Computed values

1. gaseous SiCl2(OH)2⁻, doublet, anion of: dichlorodihydroxysilane: ωB97X-D3(BJ) Hirshfeld charge q(Si) 0.23 e, lowest Cl Hirshfeld atomic charge -0.46 e, most positive chlorine Hirshfeld atomic charge -0.30 e, Hirshfeld charge per hydroxo ligand -0.23 e, unpaired spin population on silicon from Hirshfeld analysis 0.62, Hirshfeld spin density on each chlorine atom 0.14
2. gaseous SiH2(SMe)⁺, singlet, cation of: dihydrido(methanethiolato)silicon: ωB97X-D3(BJ) Hirshfeld charge q(Si) 0.64 e, q_Hirshfeld of each terminal H on the central Si 0.02 e, Hirshfeld charge on the methanethiolato ligand 0.33 e
3. gaseous SiMeF2⁺, singlet, cation of: difluoro(methyl)silicon: ωB97X-D3(BJ) Hirshfeld charge q(Si) 0.95 e, net Hirshfeld charge on the Me ligand 0.22 e, net charge on each F atom from Hirshfeld population analysis -0.09 e
4. gaseous SiH⁻, triplet, anion of: silylidyne radical: ωB97X-D3(BJ) Hirshfeld charge q(Si) -0.81 e, Hirshfeld charge q(H) -0.19 e, unpaired spin population on silicon from Hirshfeld analysis 1.92, unpaired spin population on hydrogen from Hirshfeld analysis 0.08
5. gaseous SiEtCl2, name: dichloro(ethyl)silicon: ωB97X-D3(BJ) Hirshfeld charge q(Si) 0.29 e, Hirshfeld charge of the ethyl ligand -0.05 e, net charge on each Cl atom from Hirshfeld population analysis -0.12 e, unpaired spin population on silicon from Hirshfeld analysis 0.69, Hirshfeld spin density on the ethyl group 0.12, Hirshfeld spin density on each chlorine atom 0.10
6. gaseous SiH2(py)⁺, doublet, cation of: dihydrido(pyridine)silicon: ωB97X-D3(BJ) Hirshfeld charge q(Si) 0.43 e, q_Hirshfeld of each terminal H on the central Si -0.03 e, Hirshfeld charge on the pyridine ligand 0.63 e, unpaired spin population on silicon from Hirshfeld analysis 0.80, spin population (Hirshfeld) of each terminal hydrogen attached to the central silicon 0.06, Hirshfeld spin population on the pyridine ligand 0.10
7. gaseous SiH2(NHtBu)2⁺, doublet, cation of: bis(tert-butylamino)silane (BTBAS): ωB97X-D3(BJ) Hirshfeld charge q(Si) 0.47 e, q_Hirshfeld of each terminal H on the central Si -0.04 e, least positive Hirshfeld charge on one tert-butylamido ligand 0.10 e, most positive Hirshfeld charge on one tert-butylamido ligand 0.52 e, unpaired spin population on silicon from Hirshfeld analysis 0.04, spin population (Hirshfeld) of each terminal hydrogen attached to the central silicon 0.01
8. gaseous SiMeCl3⁺, doublet, cation of: trichloro(methyl)silane: ωB97X-D3(BJ) Hirshfeld charge q(Si) 0.46 e, net Hirshfeld charge on the Me ligand 0.33 e, net charge on each Cl atom from Hirshfeld population analysis 0.07 e, unpaired spin population on silicon from Hirshfeld analysis 0.15, Hirshfeld spin population ρ_s(CH₃) 0.61, Hirshfeld spin density on each chlorine atom 0.08
9. gaseous SiMe3(CF3)⁺, doublet, cation of: trimethyl(trifluoromethyl)silane: ωB97X-D3(BJ) Hirshfeld charge q(Si) 0.53 e, q_Hirshfeld per Me ligand 0.06 e, CF3 Hirshfeld charge 0.31 e, unpaired spin population on silicon from Hirshfeld analysis 0.14, Hirshfeld spin population on each methyl ligand 0.03, Hirshfeld spin density on the CF3 group 0.76
10. gaseous Si(NMe2)2(OH)⁻, singlet, anion of: bis(dimethylamido)(hydroxo)silicon: ωB97X-D3(BJ) Hirshfeld charge q(Si) -0.01 e, minimum Hirshfeld charge of any NMe2 ligand -0.37 e, max q_Hirshfeld(NMe2 ligand) -0.36 e, net Hirshfeld charge of the hydroxide ligand -0.27 e
11. gaseous SiH3(OiPr)⁺, doublet, cation of: isopropoxysilane: ωB97X-D3(BJ) Hirshfeld charge q(Si) 0.51 e, min. Hirshfeld charge, single terminal H on central Si -0.03 e, most positive charge from Hirshfeld population analysis for a terminal hydrogen attached to the silicon centre -0.02 e, OiPr Hirshfeld charge 0.57 e, unpaired spin population on silicon from Hirshfeld analysis 0.03, minimum Hirshfeld spin population ρ_s among H atoms bonded only to the central Si 0.00
12. gaseous SiF2⁻, doublet, anion of: silicon difluoride: ωB97X-D3(BJ) Hirshfeld charge q(Si) -0.37 e, net charge on each F atom from Hirshfeld population analysis -0.31 e, unpaired spin population on silicon from Hirshfeld analysis 0.89, Hirshfeld spin density on each fluorine atom 0.06
13. gaseous SiCl3(StBu)⁺, doublet, cation of: (tert-butanethiolato)trichlorosilane: ωB97X-D3(BJ) Hirshfeld charge q(Si) 0.37 e, net charge on each Cl atom from Hirshfeld population analysis 0.00 e, Hirshfeld charge on the tert-butanethiolato ligand 0.62 e, unpaired spin population on silicon from Hirshfeld analysis 0.03, Hirshfeld spin density on each chlorine atom 0.00, Hirshfeld spin population on the tert-butanethiolato ligand 0.92
14. gaseous SiBr2I2, name: dibromodiiodosilane: ωB97X-D3(BJ) Hirshfeld charge q(Si) 0.20 e, net charge on each Br atom from Hirshfeld population analysis -0.07 e, net charge on each I atom from Hirshfeld population analysis -0.03 e
15. gaseous SiF4(NMe3)⁻, doublet, in loosely held pieces, anion of: tetrafluoro(trimethylamine)silicon: ωB97X-D3(BJ) (remark: the ion is at best metastable) Hirshfeld charge q(Si) 0.23 e, lowest F Hirshfeld atomic charge -0.30 e, most positive fluorine Hirshfeld atomic charge -0.27 e, unpaired spin population on silicon from Hirshfeld analysis 0.64, lowest spin population on an individual fluorine atom from Hirshfeld analysis 0.01, highest F Hirshfeld spin population 0.10
16. gaseous Si(iBu)Cl2, name: dichloro(isobutyl)silicon: ωB97X-D3(BJ) Hirshfeld charge q(Si) 0.28 e, Hirshfeld charge on the isobutyl ligand -0.01 e, net charge on each Cl atom from Hirshfeld population analysis -0.13 e, unpaired spin population on silicon from Hirshfeld analysis 0.67, Hirshfeld spin population on the isobutyl ligand 0.13, Hirshfeld spin density on each chlorine atom 0.10